Computed values

| crystal | symmetry | system | method | remark | W_sep(with B) − W_sep(pure) per B atom for rigid cleavage [eV] | critical cleavage stress σc for rigid separation [GPa] | peak traction change Δσ_max/σ_max,0 relative to the pure crystal [%] |
|---|---|---|---|---|---|---|---|
| cubic Cu | Fm-3m | (100) cleavage with B occupying interstitial sites on the fracture plane, Γ_B = 3.92 nm⁻² (1 per 4 primitive 2D cells), cell charge q = 0, cleaved between atomic planes spaced by 1.79 Å | r2SCAN | not checked against measurements | -0.65 | 22.3 | -5.3 |